PbAuAs (space group P213) by r2SCAN+SOC => computed band gap 0.00 eV
TaLuO4 (space group Cmc21), +3% strain along the [001] axis, no transverse cell relaxation by PBEsol => mean electron effective mass 1.68 m_e
NbAs2 (space group C2/m) by PBEsol (remark: doubtful: it includes the strain energy of another functional's geometry) => formation energy -0.57 eV/atom
Sn6AgPd (space group R-3) by MACE-MPA-0 (machine-learned potential) => formation energy -0.07 eV/atom